Simulation summary

| Crystal | Symmetry | System | Theory | Maximum S²σ/τ at room temperature [×10¹⁰ W/(m K² s)] | Maximum S²σ/τ at 600 K [×10¹⁰ W/(m K² s)] | Maximum S²σ/τ at 900 K [×10¹⁰ W/(m K² s)] |
|---|---|---|---|---|---|---|
| Cu2SiTe2Se | Cmc21, No. 36 | p-type conduction | HSE06+SOC | 12 | 26 | 39 |